DFT results

Compound & System & Theory & Remark & net number of Rh atoms deposited per unit area per cycle at 100 °C [atoms/nm²] & net number of Rh atoms deposited per unit area per cycle at 200 °C [atoms/nm²] & net number of Rh atoms deposited per unit area per cycle at 300 °C [atoms/nm²] & net number of Rh atoms deposited per unit area per cycle at 400 °C [atoms/nm²] \\
\hline
thermal ALD of Rh on the Rh(111) surface from alternating pulses of [RhCl(PF₃)₂]2 and Al(CH₃)₃ & doses: 10 Pa for 2 s then 100 Pa for 10 s, with 5 s purges & a mean-field microkinetic model on rev-vdW-DF2 (worse than guessing on published processes) & this model missed its lab check; no growth of Rh, with solid C favoured; that may be false, as this functional puts deposition too far uphill & 0.00 & 0.00 & 0.00 & 0.00 \\